Simulation summary

According to ωB97M-V//PBE0-D3(BJ), the gas-phase reaction Ni(OAc)2 → Ni(OAc) + OAc (remark: not checked against measurements; a ground state's spin is unsure) has a DH_298 (bond dissociation enthalpy) of 412.4 kJ/mol, a reaction Gibbs energy, ΔrG, at T = 298 K and p = 1 bar of 358 kJ/mol, a reaction Gibbs energy, ΔrG, at T = 500 K and p = 1 bar of 319 kJ/mol and a reaction Gibbs energy, ΔrG, at T = 700 K and p = 1 bar of 281 kJ/mol.